Computed values

r2SCAN+rVV10 predicts that the etch step (*O)3SiCl + H2O(g) → (*O)3Si(OH) + HCl(g) (H2O replacing Cl) on Cl-covered α-cristobalite SiO2(101), 4.9 Cl per nm² (1.63 nm² surface cell) has a net Bader charge on the reacting Si atom at the saddle point of 3.33 e, a net Bader charge on the reacting Cl atom at the saddle point of -0.70 e, a net Bader charge on the reacting O atom at the saddle point of -1.39 e and a net Bader charge on the reacting H atom at the saddle point of 0.64 e.